Computed values

ordered Sc2Te1.5Se1.5 (C2) by SCAN (remark: doubtful: it includes the strain energy of another functional's geometry) → ΔE_mix vs. R-3c Sc2Te3 and R-3c Sc2Se3 37.37 meV atom⁻¹
ordered Sc2Te0.5Se2.5 (C2) by SCAN (remark: doubtful: it includes the strain energy of another functional's geometry) → ΔE_mix vs. R-3c Sc2Te3 and R-3c Sc2Se3 16.39 meV atom⁻¹
ordered Sc2Te2.5Se0.5 (C2) by AM05 (remark: doubtful: it includes the strain energy of another functional's geometry) → ΔE_mix vs. R-3c Sc2Te3 and R-3c Sc2Se3 11.64 meV atom⁻¹